Simulation summary

When substitutional Cl on the O site in amorphous Ga-Zn-O (Ga:Zn = 1:2) (at an O site originally bonded to Zn at 1.90 Å, Zn at 1.92 Å, Zn at 1.95 Å, Zn at 2.04 Å, Fermi level at the conduction band minimum, against ½Cl2 and ½O2) is calculated with HISS (remark: a learned potential made the glass; not checked against measurements; one site in one model; includes a lasting rearrangement of the glass), the E_f (q = +1) is 2.17 eV.

When gaseous InHFCl⁺ (doublet, cation of: chlorofluorohydridoindium) is calculated with ωB97X-D3(BJ), the ZPE correction is 0.242 eV.